{"compound": "TiI4 adsorbed on Al-terminated Al3Ti(110) precovered with 17.1 Al per nm²", "system": "1.4 nm² cell", "method": "r²SCAN+rVV10//rev-vdW-DF2", "remark": "the same calculation in rev-vdW-DF2 missed its lab check on clean surfaces; an adsorbed state may be short-lived; it may split as it lands", "adsorption energy (negative values indicate binding) [eV]": -1.88}
{"compound": "a-InGaZnO (In:Ga:Zn = 1:3:2)", "system": "O atom (neighbours Ga at 1.84 Å (which has 3 O), Ga at 1.88 Å (4 O), Zn at 2.02 Å (4 O); 3.26 Å from the defect) at an O vacancy with one H 3.9 Å away (charge 0; as H on metal; the missing O was bonded to 2 Ga and 1 Zn; the metals nearest to the vacant site are Zn at 1.4 Å, Ga at 1.9 Å, Ga at 2.3 Å, Zn at 3.1 Å and Zn at 3.7 Å)", "method": "r2SCAN meta-GGA", "remark": "not checked against measurements; a learned potential made the glass; this form is never the stable one in HSE06", "¹⁷O isotropic hfcc [MHz]": -33.0, "¹⁷O hyperfine coupling Axx (smallest-magnitude principal value) [MHz]": -22.1, "¹⁷O hyperfine coupling Ayy (intermediate-magnitude principal value) [MHz]": -22.5, "principal ¹⁷O hyperfine coupling constant of largest magnitude [MHz]": -54.3}